First-principles data

We ran DFT-r2SCAN on Ti2AgSi2 (space group P4/mbm) and found that its formation energy is -0.47 eV/atom. When the Y3Cu2 (111) surface (space group Cmmm) is calculated with DFT-r2SCAN, the surface energy is 1.14 J/m2.